Simulation summary

crystal & space group & theory & result \\
\hline
monoclinic Ir$_2$O$_7$Sn & C2/c, #15 & r²SCAN+rVV10 & energy of formation -1.12 eV/atom \\
Cu2GeMoO6 & P21/m & r2SCAN & volume 14.2 Å³/atom \\